* reaction intermediate for cleavage of the Al–O bond in Al(OH)2(H2O)-OAl(OH)2(H2O) (Al2O3 cluster model) by H3PO4 in aqueous solution, 3 further explicit waters, etchant at 1 mol/L, a path on which the metal first binds the new group; at this point: with the bond whole and a new group other than water on the metal: ωB97M-V/SMD//B3LYP-D4 Wiberg bond index of the Al–O bond to the leaving group 0.38, IAO partial charge of the central Al 1.52 e, net atomic charge of the leaving O from IAO population analysis -0.88 e
* first intermediate in the aqueous cleavage of the Al-O bond of Al(OH)2(H2O)-OAl(OH)2(H2O) (a cluster model of Al2O3) by oxalic acid, 3 further explicit waters, etchant at 1 mol/L, a path on which the metal first binds the new group; at this point: with the bond whole and a new group other than water on the metal: ωB97M-V/SMD//B3LYP-D4 Wiberg bond index of the Al–O bond to the leaving group 0.40, IAO partial charge of the central Al 1.57 e, net atomic charge of the leaving O from IAO population analysis -0.89 e
* the second intermediate in the aqueous cleavage of the Al-O bond of Al(OH)2(H2O)-OSi(OH)3 (a cluster model of a silicate of Al) by F⁻, 3 further explicit waters, etchant at 1 mol/L, a path on which the metal first binds the new group; at this point: with the bond whole and a new group other than water on the metal: ωB97M-V/SMD//B3LYP-D4 Wiberg bond index of the Al–O bond to the leaving group 0.25, IAO partial charge of the central Al 1.50 e, net atomic charge of the leaving O from IAO population analysis -0.87 e, Wiberg bond order of the new Al–F bond 0.48
* third intermediate in the aqueous cleavage of the Al-O bond of Al(OH)2(H2O)-OSi(OH)3 (a cluster model of a silicate of Al) by HF2⁻, 3 further explicit waters, etchant at 1 mol/L, a path on which the metal first binds the new group; at this point: with the bond whole and a new group other than water on the metal: ωB97M-V/SMD//B3LYP-D4 Wiberg bond index of the Al–O bond to the leaving group 0.26, IAO partial charge of the central Al 1.53 e, net atomic charge of the leaving O from IAO population analysis -0.87 e
* the intermediate in the aqueous cleavage of the Al-O bond of Al(OH)2(H2O)-OAl(OH)2(H2O) (a cluster model of Al2O3) by H2PO4⁻, 3 further explicit waters, etchant at 1 mol/L, a path on which the metal first binds the new group; at this point: with the bond whole and a new group other than water on the metal: ωB97M-V/SMD//B3LYP-D4 Wiberg bond index of the Al–O bond to the leaving group 0.46, IAO partial charge of the central Al 1.55 e, net atomic charge of the leaving O from IAO population analysis -0.92 e
* transition state in the aqueous cleavage of the Al-O bond of Al(OH)2(H2O)-OSi(OH)3 (a cluster model of a silicate of Al) by acid hydrolysis with H3O⁺, 3 further explicit waters, etchant at 1 mol/L, hydrolysis; at this point: Al-O breaks: ωB97M-V/SMD//B3LYP-D4 Wiberg bond index of the Al–O bond to the leaving group 0.12, IAO partial charge of the central Al 1.57 e, net atomic charge of the leaving O from IAO population analysis -0.86 e
* first transition state in the aqueous cleavage of the Al-O bond of Al(OH)2(H2O)-OSi(OH)3 (a cluster model of a silicate of Al) by HBr, 3 further explicit waters, etchant at 1 mol/L, its parts already together, a path on which the metal first binds the new group; at this point: Al-Br forms and 3 H transfers: ωB97M-V/SMD//B3LYP-D4 Wiberg bond index of the Al–O bond to the leaving group 0.39, IAO partial charge of the central Al 1.39 e, net atomic charge of the leaving O from IAO population analysis -0.95 e, Al-Br WBO (bond being formed) 0.49
* the third transition state in the aqueous cleavage of the Al-O bond of Al(OH)2(H2O)-OAl(OH)2(H2O) (a cluster model of Al2O3) by HO2⁻ (keeping its O-O bond), 3 further explicit waters, etchant at 1 mol/L, a path on which the metal first binds the new group; at this point: 3 H transfers: ωB97M-V/SMD//B3LYP-D4 Wiberg bond index of the Al–O bond to the leaving group 0.61, IAO partial charge of the central Al 1.51 e, net atomic charge of the leaving O from IAO population analysis -1.11 e